Simulation summary

cubic Hf₄Co₄SnSb₃ [P4̄3m, no. 215] / r²SCAN / density 10.79 g/cm³ / energy above competing phases 22 meV/atom / cohesive energy 5.20 eV/atom / states at Fermi level 0.92 per eV per atom
chalcopyrite GaAlAs₂ / r2SCAN+rVV10 / magnetic moment 0.00 μB per atom
AlTa7O19 [C2/m] / HSE06 / magnetic moment 0.00 μB per atom
monoclinic FeO (iron(II) oxide) [C2/c, no. 15] / r2SCAN+U / density 5.79 g/cm³ / energy above competing phases 10 meV/atom; vs experiment: FeO (cubic, Fm-3m): density = 6 g/cm³ (298 K)
MgSi2C2 [R-3m] / r²SCAN / shear modulus 147 GPa / Young's modulus 341 GPa
(211)-oriented tetragonal HfBeGa₂ surface [P4/mmm, no. 123] / r²SCAN / surface energy 1.63 J/m²
Be2SnGeP4 [I-42m] / HSE06 / theoretical least direct gap 1.96 eV
(211)-oriented tetragonal Pd₂AgSi₃Sb₂P₆ surface [I4̄2m, no. 121] / PBEsol / surface energy 0.92 J/m²
orthorhombic HfZr₂Ta₂O₁₁ [Pnna, no. 52] / r²SCAN / volume 12.3 Å³ per atom
orthorhombic CuInS₂ (copper indium sulfide) [Pmc2₁, no. 26] / r²SCAN / shear modulus 27 GPa / Young's modulus 72 GPa
monoclinic Na₂Mo₂O₇ (sodium dimolybdate) [C2/m, no. 12], (010) facet / r²SCAN / surface energy 0.27 J/m²
(NO)F·3HF [Cc], (31-1) surface / r2SCAN+rVV10 / surface energy 0.19 J/m²
YTcRu [Cmcm] / r2SCAN with the coupling to phonons / Sommerfeld coefficient γ in r2SCAN, with any correction for spin-orbit coupling 7.23 mJ/(mol K²)
hexagonal ScHfTiB₆ [P6̄m2, no. 187], spin-orbit: if heavy / Ziman's formula (on r2SCAN's electron-phonon coupling, with PBEsol's spin-orbit correction) / rise of the phonon-limited resistivity with temperature at 300 K in r2SCAN, with any correction for spin-orbit coupling 0.527 % per K
Pt5Hf4SnS20 [C2/m] / G0W0 with spin-orbit coupling / theoretical band gap 2.04 eV
triclinic B₂P₂H₇F₃ [P1, no. 1] / HSE06 / theoretical least direct gap 6.94 eV